amorphous InGaZnO4, O atom (bonded to 1 In, 1 Ga and 2 Zn; 2.94 Å from the defect) at interstitial H (charge -1; as a hydroxyl; nearest metals Zn at 2.6 Å, Zn at 2.7 Å, In at 2.7 Å, Ga at 3.1 Å and Ga at 3.3 Å) | DFT (r2SCAN) (remark: such values missed their lab check; a learned potential made the glass; metals trap two of the electrons, and in HSE06 such forms are almost never as stable as charge +1; includes a lasting rearrangement of the glass) | quadrupole coupling C_Q of ¹⁷O 2.11 MHz | field-gradient asymmetry η 0.68
diamond cubic Si (space group Fd-3m), Ge on Si's site next to interstitial Fe, charge +1, spin 3/2, about Cs symmetry, nucleus: Si with 4 Si at 2.35 to 2.39 Å and 1 Fe at 2.78 Å, 2.78 Å from the atom with the most spin, mean of 2 alike | r2SCAN on HSE06 geometries | net spin on the atom (in its Voronoi cell) -0.019 electrons